BaAu$_{2}$(SO$_{4}$)$_{4}$ (space group I422) by r²SCAN+rVV10 → dn_avg/dP 18.74 10⁻³ per GPa, maximum stress-optic constant C 16.9 per TPa, max. AOFM for longitudinal acoustic waves 16.66 10⁻¹⁵ s³/kg, maximum Brillouin figure of merit n⁷p²/(ρv) 289.7 10⁻⁹ m² s/kg
PbFCl-type BaHBr by DFT-r2SCAN → dn_avg/dP 17.85 10⁻³ per GPa, maximum stress-optic constant C 7.32 per TPa, max. AOFM for longitudinal acoustic waves 14.9 10⁻¹⁵ s³/kg
Na$_{3}$H$_{3}$Se$_{2}$S (space group P3m1) by r²SCAN+rVV10 → dn_avg/dP 22.24 10⁻³ per GPa, maximum stress-optic constant C 100.4 per TPa, max. AOFM for longitudinal acoustic waves 18.13 10⁻¹⁵ s³/kg, maximum Brillouin figure of merit n⁷p²/(ρv) 438.7 10⁻⁹ m² s/kg
BiSbO$_{3}$ (space group Cc) by r²SCAN+rVV10 → dn_avg/dP 40.53 10⁻³ per GPa, maximum stress-optic constant C 22.68 per TPa, max. AOFM for longitudinal acoustic waves 108.19 10⁻¹⁵ s³/kg, maximum Brillouin figure of merit n⁷p²/(ρv) 1261 10⁻⁹ m² s/kg